Computed values

Formula  Symmetry  Theory  Formation energy [eV/atom]
Pd$_2$PoTe  P$\bar{6}$m2  GGA-PBEsol  -0.34
Sc2Os3Al  P63/mmc  r²SCAN  -0.49
Si$_{26}$BC$_{24}$N  Pm  r²SCAN  -0.30
CaRh2O4  Pnma  r²SCAN  -1.66
InCdTe$_2$  R$\bar{3}$m  r²SCAN  -0.43
Ti$_3$Sb$_4$O$_{12}$  I$\bar{4}$3d  r²SCAN  -2.28
Zn$_8$MgCa$_5$O$_2$N$_8$  P6$_3$mc  r²SCAN  -0.94
Al$_2$HgO$_4$  Fd$\bar{3}$m  r²SCAN  -2.39